Computed values

With DFT-PBEsol, we obtain for tetragonal Ta-Ir-Rh-Al compound TaIrRhAl (I-4m2) a resistivity at 300 K of 30.9 μΩ cm. Calculations on tetragonal ZrHf3N4 (zirconium hafnium nitride) (I4/mmm) with DFT-PBEsol yield a resistivity at 300 K of 11.8 μΩ cm. With DFT-r2SCAN, we obtain for tetragonal Ta-V compound TaV (P4/nmm) (superlattice with 2/2 periodicity) (remark: doubtful) a resistivity at 300 K of 37.8 μΩ cm. Calculations on orthorhombic Ti-Ru compound TiRu7 (Fmm2) with DFT-r2SCAN yield a resistivity at 300 K of 27.2 μΩ cm. With DFT-r2SCAN, we obtain for HfNbV2N4 (P3m1) a resistivity at 300 K of 35.6 μΩ cm. With DFT-PBEsol, we obtain for cubic Pd-Li-In compound PdLiIn2 (Fm-3m) a resistivity at 300 K of 9.9 μΩ cm. Calculations on HfAu2 (I4/mmm) with DFT-PBEsol yield a resistivity at 300 K of 49.7 μΩ cm. With DFT-r2SCAN, we obtain for tetragonal CaRh2Zn2B (calcium rhodium zinc boride) (P4/mmm) a resistivity at 300 K of 23.1 μΩ cm. With DFT-PBEsol, we obtain for orthorhombic NbWB (niobium tungsten boride) (Cmcm) a resistivity at 300 K of 12.8 μΩ cm. Calculations on EuGe2-type BaSi2 (-1.5% isotropic strain within the (11-20) plane) with DFT-r2SCAN yield a resistivity at 300 K of 29.4 μΩ cm. Calculations on rhombohedral Y2NS (R3m) with DFT-PBEsol yield a resistivity at 300 K of 37.2 μΩ cm. Calculations on Co2Zn2Si (P-3m1) (on the lattice of Co2Al2Si) with DFT-PBEsol yield a resistivity at 300 K of 14.1 μΩ cm. With DFT-PBEsol, we obtain for ZrTi2Ga4 (I4/mmm) a resistivity at 300 K of 35.3 μΩ cm. With DFT-r2SCAN, we obtain for hexagonal Ti-Nb-Al compound TiNbAl (P63/mmc) a resistivity at 300 K of 27.2 μΩ cm. Calculations on Ti4GeC2P (P-6m2) with DFT-r2SCAN yield a resistivity at 300 K of 21.9 μΩ cm. With DFT-r2SCAN, we obtain for tetragonal Ta-Rh-Ru compound TaRh2Ru (P4/mmm) a resistivity at 300 K of 10.4 μΩ cm.